First-principles data

- (101) face of α-cristobalite (SiO2) bearing 4.9 chlorine atoms per square nanometer, reaction BuSH → SBu* + H* (by S-H scission, opening one of the surface's Si-O bonds; BuSH = butanethiol), 1.63 nm² cell, gas at 10 Pa: transition-state theory on ωB97M-V//r2SCAN+rVV10 (remark: r2SCAN+rVV10 missed its lab check on sticking probabilities; a lower path may exist; with estimated vibrations) log10 of the rate constant of the reaction from the adsorbed state in s⁻¹ (250 °C) -9.7